We ran DFT (LDA) on a (110) superlattice of perovskite SrTiO3 and LaAlO3 (2 and 2 cation planes in turn, stress-free) (remark: not checked against measurements) and found that its excess energy over a mechanical mixture of 0.5 perovskite SrTiO3 and 0.5 perovskite LaAlO3 is 26.8 meV per formula unit.